Simulation summary

Ru2Al3 in I4/mmm, atomic site-swapping disorder, long-range order parameter 0.50, where 1 is ordered and 0 random, begun with parallel moments by DFT-PBEsol (remark: a cell changed shape, which a film might not allow; relaxed without spin) => typical dNN(Ru–Ru) 2.73 angstrom, typical distance d(Ru–Al) to the closest Al atom 2.50 angstrom, typical dNN(Al–Al) 2.64 angstrom